[r²SCAN] Rh2MnGa in Fm-3m: cohesive energy = 4.92 eV/atom, states at Fermi level = 0.32 per eV per atom, unenhanced Sommerfeld coefficient = 3.04 mJ/(mol K²)